Computed values

Within HISS, a Si vacancy near the SiO₂/4H-SiC(11̄00) interface (1.9 Å into the 4H-SiC from interface 1, at a site bonded to 4 C) (remark: one site in one model; the defect moves or rebonds away from this site; its rebonding leaves an atom further out short of a bond; the same calculation in HSE06 missed its lab check) is found to have a transition level above valence band of 4H-SiC (+2/+1) of 1.29 eV.